an isolated neutral Ti–Fe atom pair (zero of energy at infinitely separated atoms, lowest electronic state obtained) was studied in scalar-relativistic MP2 (remark: not checked against measurements), where its pair interaction energy at an interatomic distance of 0.25 Å equals 6534.7 eV, its pair interaction energy at an interatomic distance of 0.3 Å equals 4180.0 eV, its pair interaction energy at an interatomic distance of 0.35 Å equals 2802.9 eV, its pair interaction energy at an interatomic distance of 0.4 Å equals 1968.8 eV, its pair interaction energy at an interatomic distance of 0.45 Å equals 1435.9 eV and its pair interaction energy at an interatomic distance of 0.5 Å equals 1046.6 eV.

Within scalar-relativistic CCSD(T), an isolated neutral S–Nb atom pair (zero of energy at infinitely separated atoms, lowest electronic state obtained) (remark: not checked against measurements) is found to have a pair interaction energy at an interatomic distance of 0.6 Å of 703.8 eV, a pair interaction energy at an interatomic distance of 0.7 Å of 436.7 eV, a pair interaction energy at an interatomic distance of 0.8 Å of 280.2 eV, a pair interaction energy at an interatomic distance of 0.9 Å of 179.6 eV, a pair interaction energy at an interatomic distance of 1 Å of 113.8 eV and a pair interaction energy at an interatomic distance of 1.1 Å of 71.95 eV.